With BEEF-vdW, we obtain for CsRbSbF5 (Amm2) (remark: doubtful: it includes the strain energy of another functional's geometry) a mixing enthalpy with respect to Cmcm Rb₂SbF₅ and Cmcm Cs₂SbF₅ of 3.513 meV/atom.